Nb2GeC MAX phase (P63/mmc): calculated and measured properties

### Density
| source | value | notes |
|---|---|---|
| r2SCAN+rVV10 | 7.88 g/cm³ | calculated |
| r²SCAN | 7.82 g/cm³ | calculated |
| PBEsol | 7.99 g/cm³ | calculated |
| PBE | 7.76 g/cm³ | calculated |
| experiment | 7.7 g/cm³ | theoretical density from lattice parameters |